DFT results

ZnTl$_2$Cl$_2$ in I4/mmm / DFT-PBEsol / frequency of the lowest Γ-point optical mode (negative values denote imaginary frequencies): -32.70 cm^-1 / average high-frequency dielectric constant: 4.937 / mean long-wavelength refractive index: 2.222
Be$_4$TeSe$_3$ in Amm2 / r2SCAN+D3(BJ) / frequency of the lowest Γ-point optical mode (negative values denote imaginary frequencies): 32.05 cm^-1 / average high-frequency dielectric constant: 5.734 / mean long-wavelength refractive index: 2.394
SrGa$_2$Te$_4$ in Cccm / DFT-r2SCAN / frequency of the lowest Γ-point optical mode (negative values denote imaginary frequencies): 33.04 cm^-1
AuPdSb in F$\bar{4}$3m / DFT-r2SCAN / frequency of the lowest Γ-point optical mode (negative values denote imaginary frequencies): 90.36 cm^-1
hcp Ru in P63/mmc, +3% uniaxial strain along [11-20] / PET-OMAD-S (machine-learned potential) / frequency of the lowest Γ-point optical mode (negative values denote imaginary frequencies): 208.1 cm^-1
K$_2$AlGaTe$_4$ in I$\bar{4}$2m / r2SCAN+D3(BJ)-ATM / frequency of the lowest Γ-point optical mode (negative values denote imaginary frequencies): 62.09 cm^-1 / average high-frequency dielectric constant: 6.196 / mean long-wavelength refractive index: 2.489
CoNi$_5$ in P4/mmm, -0.8% uniaxial strain along [110] / DFT-r2SCAN / frequency of the lowest Γ-point optical mode (negative values denote imaginary frequencies): 111.6 cm^-1
BaSrNi$_2$Si$_2$ in P4mm / DFT-r2SCAN / frequency of the lowest Γ-point optical mode (negative values denote imaginary frequencies): 68.56 cm^-1
chalcopyrite MgSiP$_2$ / DFT-PBEsol / frequency of the lowest Γ-point optical mode (negative values denote imaginary frequencies): 114.4 cm^-1 / directionally averaged lattice thermal conductivity κ$_L$ at room temperature: 18.21 W/mK / in-plane (⊥ c) lattice thermal conductivity at room temperature: 18.84 W/mK / κ$_L$ along the c axis at room temperature: 16.94 W/mK / κ$_l$,avg (300 K, no isotope scattering): 18.57 W/mK
CaGa$_2$Se$_4$ in P$\bar{4}$2m / PET-OMAD-S+D3(BJ) (machine-learned potential) / frequency of the lowest Γ-point optical mode (negative values denote imaginary frequencies): 37.70 cm^-1
Rb$_2$ThPbSeS$_3$ in Pm / SevenNet-0 (machine-learned potential) / frequency of the lowest Γ-point optical mode (negative values denote imaginary frequencies): 14.16 cm^-1
TaRh$_2$B$_4$ in Immm, -1.5% uniaxial strain along [001] / SevenNet-0 (machine-learned potential) (remark: doubtful: it relaxed to a cell whose proportions differ from the given one's by over 8%) / frequency of the lowest Γ-point optical mode (negative values denote imaginary frequencies): -175.5 cm^-1
InGa$_5$B$_2$Sb$_8$ in R3m, -2% uniaxial strain along [11-20] / DFT-r2SCAN / frequency of the lowest Γ-point optical mode (negative values denote imaginary frequencies): 24.47 cm^-1
Sr$_2$IrGa in R3m / DFT-PBEsol / frequency of the lowest Γ-point optical mode (negative values denote imaginary frequencies): 75.94 cm^-1 / phonon-limited in-plane resistivity ρ$_{ab}$ at room temperature: 29.93 μΩ-cm / 300 K lattice-scattering resistivity along c: 40.28 μΩ-cm / λ$_e$-ph: 0.324 / mean free path of electrons at room temperature: 8.164 nm
Ga3Al2P2Sb3 in R3m, +1% biaxial strain in the (0001) plane, other dimensions held / PET-OMAD-S (machine-learned potential) / frequency of the lowest Γ-point optical mode (negative values denote imaginary frequencies): 34.33 cm^-1
SrPbSn$_2$O$_6$ in R3, -0.8% uniaxial strain along [0001] / DFT-PBEsol / frequency of the lowest Γ-point optical mode (negative values denote imaginary frequencies): 89.58 cm^-1 / average high-frequency dielectric constant: 4.804 / mean long-wavelength refractive index: 2.192 / birefringence (n$_e$ − n$_o$): -0.013